Compound; Space group; System; Method; Remark; Result
rutile MgF2; P42/mnm; interstitial Pt; HSE06; "a lower state may be missing; spin-orbit coupling matters here, and is left out; less sure for a partly filled d or f shell; the host's gap may be too narrow; this method missed its lab check"; "ε(-2/0) − E_v 7.53 eV; E_c − ε(-2/0) 1.93 eV"
ordered In0.5Al0.5P; P-4m2; rhodium replacing aluminum; HSE06; "less sure for a partly filled d or f shell; a charge may not be stable; a lower state may be missing"; "ε(+1/+2) − E_v 0.01 eV; E_c − ε(+1/+2) 2.26 eV"
ordered In0.25Al0.75As; P-43m; carbon replacing indium, ordered alloy; r2SCAN with HSE06 band edges; this method missed its lab check; "ε(0/+1) − E_v 1.30 eV; E_c − ε(0/+1) 0.85 eV; ε(-1/0) − E_v 1.67 eV; E_c − ε(-1/0) 0.48 eV"
ordered Mg0.125Zn0.875Se; F-43m; ruthenium replacing magnesium, ordered alloy; DD-RSH-CAM; "less sure for a partly filled d or f shell; a charge may not be stable"; "ε(+1/+2) − E_v 0.58 eV; E_c − ε(+1/+2) 2.62 eV; ε(0/+1) − E_v 0.78 eV; E_c − ε(0/+1) 2.42 eV"
free-standing pentagonal PdSe2 ML with Sb on one Se site; -; -; dielectric-dependent range-separated hybrid r2SCAN; such values missed their lab check; "ε(0/+1) − E_v 0.28 eV; E_c − ε(0/+1) 2.53 eV; ε(+1/0) vs. vacuum -6.02 eV; ε(-1/0) − E_v 1.53 eV; E_c − ε(-1/0) 1.27 eV; ε(0/-1) vs. vacuum -4.77 eV"
cubic BAs; -; calcium replacing boron; HSE06; "not converged with the cell's size; not checked against measurements"; "ε(0/+1) − E_v 0.32 eV; E_c − ε(0/+1) 1.51 eV"
diamond-cubic Ge; Fd-3m; Bi on Ge's site next to S on Ge's site, in its lowest form at each charge; HSE06; -; "ε(-1/+1) − E_v 0.68 eV; shift per unit pressure of the (+1/-1) defect level measured from the valence band edge, E_T − E_V 0 meV/GPa; pressure coefficient of E_C − ε(+1/-1) 50 meV/GPa"
β-Si3N4; P63/m; carbon replacing silicon, spin magnetic moments of 0 and 1 μB in charge states 0 and -1, respectively; DD-r2SCAN; one charge is never the lowest (negative U); "ε(-1/0) − E_v 4.64 eV; E_c − ε(-1/0) 2.31 eV"
B4 ZnO; -; osmium replacing zinc, spin magnetic moments of 1 and 0 μB in charge states +3 and +2, respectively; r²SCAN; this method missed its lab check; "ε(+2/+3) − E_v 0.28 eV; E_c − ε(+2/+3) 0.98 eV"
zinc blende GaAs; -; gallium vacancy next to nitrogen replacing arsenic, most stable geometry for each charge state; HSE06; -; "ε(-3/-2) − E_v 0.68 eV; shift per unit pressure of the (-2/-3) defect level measured from the valence band edge, E_T − E_V -4 meV/GPa; pressure coefficient of E_C − ε(-2/-3) 122 meV/GPa"
wurtzite AlN; P63mc; Ti on Al's site next to Zn on Al's site, in its lowest form at each charge; HSE06; not checked against measurements; "ε(0/+1) − E_v 0.39 eV; shift per unit pressure of the (+1/0) defect level measured from the valence band edge, E_T − E_V -3 meV/GPa; pressure coefficient of E_C − ε(+1/0) 46 meV/GPa"
HfZrO4; P21; Sr on Zr's site, an ordered alloy; DD-RSH-CAM; -; "ε(-2/0) − E_v 1.83 eV; E_c − ε(-2/0) 4.89 eV"
wurtzite GaN; P63mc; gallium vacancy next to indium replacing gallium, spin magnetic moments of 3 and 2 μB in charge states 0 and -1, respectively; HISS; "the spin is unsure; this method missed its lab check"; "ε(-1/0) − E_v 1.79 eV; E_c − ε(-1/0) 2.26 eV"
Mg3CdTe4; P-43m; interstitial Zn, an ordered alloy; DD-RSH-CAM; "a lower state may be missing; spin-orbit coupling matters here, and is left out; this method missed its lab check"; "ε(0/+2) − E_v 2.09 eV; E_c − ε(0/+2) 1.26 eV"
1T-HfS2; -; gold interstitial; r2SCAN+rVV10 with HSE06 band edges; "not converged with the cell's size; a lower state may be missing; spin-orbit coupling matters here, and is left out; less sure for a partly filled d or f shell; a charge may not be stable"; "ε(+2/+3) − E_v 0.45 eV; E_c − ε(+2/+3) 1.41 eV"
Al7BN8; Cm; Au on Al's site, an ordered alloy, on the 4b site with 4 N neighbours at a mean 1.90 Å; G0W0 from r2SCAN + r2SCAN relaxation energies; "spin-orbit coupling matters here, and is left out; less sure for a partly filled d or f shell; a charge may not be stable; the host's gap may be too narrow; not converged with the cell's size; not checked against measurements"; "ε(-1/0) − E_v 2.55 eV; ε(-2/-1) − E_v 2.68 eV"
rhodium interstitial in amorphous In2O3; -; cell average, taking the minimum-energy configuration from each cell; r²SCAN; "not checked against measurements; a learned potential made the glass; charge or spin leaves the guest in some cells; a charge between them is left out, as it didn't stay on the guest; inside a band"; ε(-1/+3) − E_v 1.42 eV
diamond cubic Si; Fd-3m; tellurium at a substitutional site next to tellurium at a substitutional site, most stable geometry for each charge state; r²SCAN; -; "ε(0/+1) − E_v 0.72 eV; shift per unit pressure of the (+1/0) defect level measured from the valence band edge, E_T − E_V -13 meV/GPa; pressure coefficient of E_C − ε(+1/0) -4 meV/GPa"
N on Te's site beside N on Te's site in the same plane in free-standing monolayer 2H-MoTe2; -; -; rev-vdW-DF2; such values missed their lab check; "ε(-2/-1) − E_v 1.39 eV; E_c − ε(-2/-1) -0.28 eV; ε(-1/-2) vs. vacuum -3.69 eV"
zircon (ZrSiO4); -; boron replacing zirconium; G0W0 from r2SCAN + r2SCAN relaxation energies; "the host's gap may be too narrow; the carriers probably lie mostly on the host's atoms; not converged with the cell's size; not checked against measurements"; ε(+2/+3) − E_v 1.14 eV
ordered Mg0.5Zn0.5Se; P-4m2; tantalum replacing magnesium, ordered alloy; r2SCAN+rVV10 with HSE06 band edges; "spin-orbit coupling matters here, and is left out; less sure for a partly filled d or f shell; a charge may not be stable; the host's gap may be too narrow"; "ε(0/+1) − E_v 2.78 eV; E_c − ε(0/+1) 0.16 eV; ε(-1/0) − E_v 2.92 eV; E_c − ε(-1/0) 0.03 eV"
orthorhombic Sb2Se3; Pnma; interstitial F; r2SCAN+rVV10 with HSE06 band edges; a lower state may be missing; "ε(-1/+1) − E_v 0.29 eV; E_c − ε(-1/+1) 1.12 eV"
nickel interstitial in amorphous GeSe; -; cell average, taking the minimum-energy configuration from each cell; HSE06 on r2SCAN geometries; "not checked against measurements; a learned potential made the glass"; ε(-1/0) − E_v 0.95 eV
nitrogen adatom on free-standing single-layer 1T-PtS2; -; -; dielectric-dependent range-separated hybrid r2SCAN; "the same atoms are lower as another defect; such values missed their lab check"; "ε(0/+1) − E_v 0.47 eV; E_c − ε(0/+1) 2.69 eV; ε(+1/0) vs. vacuum -6.79 eV; ε(-1/0) − E_v 1.82 eV; E_c − ε(-1/0) 1.34 eV; ε(0/-1) vs. vacuum -5.44 eV"
ordered ZnSe0.25S0.75; P-43m; gadolinium replacing zinc, ordered alloy; G0W0 from r2SCAN + r2SCAN relaxation energies; "a charge may not be stable; the host's gap may be too narrow; the carriers may be the host's own; not converged with the cell's size; not checked against measurements; 4f levels left out"; ε(-1/+1) − E_v 3.30 eV
α-quartz SiO2; P3221; boron interstitial, total magnetic moment 1 μB for q = 0 and 0 μB for q = -1, metastable configuration at q = 0; DD-r2SCAN; one charge is never the lowest (negative U); "ε(-1/0) − E_v 6.16 eV; E_c − ε(-1/0) 4.42 eV"
anatase TiO2; I41/amd; vanadium (V, which isn't a vacancy) on Ti's site, net spin 1 μB at charge 0 and 2 μB at charge -1; DD-r2SCAN; -; "ε(-1/0) − E_v 3.02 eV; E_c − ε(-1/0) 0.95 eV"
rhombohedral Bi2Te3; R-3m; antimony replacing tellurium, site 6c, coordination 3 Bi + 2 Te, d_mean = 3.36 Å; r2SCAN+rVV10 with HSE06 band edges; "spin-orbit coupling matters here, and is left out; a charge may not be stable; this method missed its lab check"; "ε(-1/+1) − E_v 0.04 eV; E_c − ε(-1/+1) 0.80 eV"
Si2N2O; Cmc21; Al on Si's site next to a vacancy of O, in its lowest form at each charge; HSE06; not checked against measurements; "ε(-1/+1) − E_v 2.12 eV; shift per unit pressure of the (+1/-1) defect level measured from the valence band edge, E_T − E_V -23 meV/GPa; pressure coefficient of E_C − ε(+1/-1) 81 meV/GPa"
Sb_S defect in a free-standing 1T-ZrS2 monolayer; -; -; rev-vdW-DF2; such values missed their lab check; "ε(-1/0) − E_v 0.85 eV; E_c − ε(-1/0) 0.29 eV; ε(0/-1) vs. vacuum -5.74 eV"
rutile GeO2; -; strontium replacing germanium; HSE06; "a charge may not be stable; the host's gap may be too narrow"; "ε(-1/0) − E_v 0.98 eV; E_c − ε(-1/0) 2.79 eV; ε(-2/-1) − E_v 1.06 eV; E_c − ε(-2/-1) 2.72 eV"
complex of Te_Se and an adjacent in-plane V_Se in a free-standing 2H-phase WSe2 monolayer; -; -; r2SCAN+rVV10; such values missed their lab check; "ε(-1/0) − E_v 1.50 eV; E_c − ε(-1/0) 0.20 eV; ε(0/-1) vs. vacuum -3.85 eV"